Calculated properties

Formula & Space group & Theory & Elastic modulus c$_{45}$ [GPa] & Elastic modulus c$_{46}$ [GPa] & Elastic modulus c$_{56}$ [GPa] \\
\hline
Cl$_4$Co$_5$Mo$_4$Na$_2$O$_{16}$ & P$\bar{1}$ & r2SCAN+U & 4.4 & -2.2 & -3.3 \\